DFT results

With PBEsol + dilute-defect thermodynamics with r²SCAN vibrations, we obtain for Al vacancy in RuAl [Pm-3m] (remark: the same calculation in r2SCAN missed its lab check on diffusion in compounds; uses lower magnetic states in which it wasn't relaxed) a log10 of the equilibrium concentration per lattice site at 400 °C (stoichiometric crystal) of -24.1, a log10 of the equilibrium concentration per lattice site at 400 °C (0.2 at.% excess Al) of -26.8 and a log10 of the equilibrium concentration per lattice site at 400 °C (0.2 at.% excess Ru) of -21.4.
With r²SCAN + dilute-defect thermodynamics with r²SCAN vibrations, we obtain for the point defect $\mathrm{v_{Si}}$ in W$_5$Si$_3$ (tungsten silicide) [I4/mcm] (site of multiplicity 8 and symmetry m.2m) (remark: this method missed its lab check on diffusion in compounds) a log10 of the equilibrium concentration per lattice site at 400 °C (stoichiometric crystal) of -12.5, a log10 of the equilibrium concentration per lattice site at 400 °C (0.2 at.% excess Si) of -16.3 and a log10 of the equilibrium concentration per lattice site at 400 °C (0.2 at.% excess W) of -11.0.
With r²SCAN + dilute-defect thermodynamics with r²SCAN vibrations, we obtain for the point defect $\mathrm{Hf_{i}}$ in HfAl intermetallic [Cmcm] (in an open site, not as a dumbbell, lowest such form found) (remark: not checked against measurements) a log10 of the equilibrium concentration per lattice site at 400 °C (stoichiometric crystal) of -31.3, a log10 of the equilibrium concentration per lattice site at 400 °C (0.2 at.% excess Al) of -34.8 and a log10 of the equilibrium concentration per lattice site at 400 °C (0.2 at.% excess Hf) of -27.9.
Calculations on Al vacancy in Al3Zr [I4/mmm] (site of multiplicity 4 and symmetry -4m2, D023 structure) with r²SCAN + dilute-defect thermodynamics with r²SCAN vibrations (remark: this method missed its lab check on diffusion in compounds) yield a log10 of the equilibrium concentration per lattice site at 400 °C (stoichiometric crystal) of -16.1, a log10 of the equilibrium concentration per lattice site at 400 °C (0.2 at.% excess Al) of -19.0 and a log10 of the equilibrium concentration per lattice site at 400 °C (0.2 at.% excess Zr) of -13.7.
With RPBE + dilute-defect thermodynamics with r²SCAN vibrations, we obtain for the point defect $\mathrm{Nb_{Al}}$ in Al$_3$Nb intermetallic [I4/mmm] (site of multiplicity 4 and symmetry -4m2, D022 structure) (remark: not checked against measurements) a log10 of the equilibrium concentration per lattice site at 400 °C (stoichiometric crystal) of -15.4, a log10 of the equilibrium concentration per lattice site at 400 °C (0.2 at.% excess Al) of -27.4 and a log10 of the equilibrium concentration per lattice site at 400 °C (0.2 at.% excess Nb) of -6.4.
Calculations on the point defect $\mathrm{W_{Al}}$ in Al$_5$W intermetallic [P6$_3$22] (site of multiplicity 2 and symmetry 3.2, lowest such form found) with RPBE + dilute-defect thermodynamics with r²SCAN vibrations (remark: not checked against measurements) yield a log10 of the equilibrium concentration per lattice site at 400 °C (stoichiometric crystal) of -11.2, a log10 of the equilibrium concentration per lattice site at 400 °C (0.2 at.% excess Al) of -18.0 and a log10 of the equilibrium concentration per lattice site at 400 °C (0.2 at.% excess W) of -2.8.
With r²SCAN + dilute-defect thermodynamics with r²SCAN vibrations, we obtain for Ru vacancy in Ru [P63/mmc] (remark: this method missed its lab check on diffusion in compounds, but not in pure metals) a log10 of the equilibrium concentration per lattice site at 400 °C of -20.3.
With r²SCAN + dilute-defect thermodynamics with r²SCAN vibrations, we obtain for Al_Zr–Zr_i complex in Zr$_4$Al$_3$ intermetallic [P6/mmm] (lowest such form found) (remark: not checked against measurements; uses lower magnetic states in which it wasn't relaxed) a log10 of the equilibrium concentration per lattice site at 400 °C (stoichiometric crystal) of -30.6, a log10 of the equilibrium concentration per lattice site at 400 °C (0.2 at.% excess Al) of -25.9 and a log10 of the equilibrium concentration per lattice site at 400 °C (0.2 at.% excess Zr) of -35.3.
With r²SCAN + dilute-defect thermodynamics with r²SCAN vibrations, we obtain for the point defect $\mathrm{v_{Al}}$ in Pd$_2$Al$_3$ intermetallic [P$\bar{3}$m1] (site of multiplicity 1 and symmetry -3m.) (remark: this method missed its lab check on diffusion in compounds) a log10 of the equilibrium concentration per lattice site at 400 °C (stoichiometric crystal) of -14.7, a log10 of the equilibrium concentration per lattice site at 400 °C (0.2 at.% excess Al) of -15.4 and a log10 of the equilibrium concentration per lattice site at 400 °C (0.2 at.% excess Pd) of -13.8.
Calculations on interstitial Si in Rh2Si [Pnma] (Si-Rh dumbbell on Rh's site, lowest such form found) with r²SCAN + dilute-defect thermodynamics with r²SCAN vibrations (remark: not checked against measurements) yield a log10 of the equilibrium concentration per lattice site at 400 °C (stoichiometric crystal) of -26.5, a log10 of the equilibrium concentration per lattice site at 400 °C (0.2 at.% excess Rh) of -31.9 and a log10 of the equilibrium concentration per lattice site at 400 °C (0.2 at.% excess Si) of -16.2.
With RPBE + dilute-defect thermodynamics with r²SCAN vibrations, we obtain for the point defect $\mathrm{v_{Si}}$ in HfSi (hafnium silicide) [Pnma] (remark: the same calculation in r2SCAN missed its lab check on diffusion in compounds) a log10 of the equilibrium concentration per lattice site at 400 °C (stoichiometric crystal) of -14.5, a log10 of the equilibrium concentration per lattice site at 400 °C (0.2 at.% excess Hf) of -2.4 and a log10 of the equilibrium concentration per lattice site at 400 °C (0.2 at.% excess Si) of -22.9.
With r²SCAN + dilute-defect thermodynamics with r²SCAN vibrations, we obtain for the point defect $\mathrm{Si_{i}}$ in RhSi (rhodium silicide) [Pnma] (in an open site, not as a dumbbell, lowest such form found) (remark: not checked against measurements) a log10 of the equilibrium concentration per lattice site at 400 °C (stoichiometric crystal) of -20.1, a log10 of the equilibrium concentration per lattice site at 400 °C (0.2 at.% excess Rh) of -29.9 and a log10 of the equilibrium concentration per lattice site at 400 °C (0.2 at.% excess Si) of -11.2.